First-principles data

## LaAuSi in P6$_3$/mmc, #194, substitutional copper on the gold site, x_Cu = 25%
TASK results
density of states within about 0.4 eV of the Fermi level: 0.389 states/eV per atom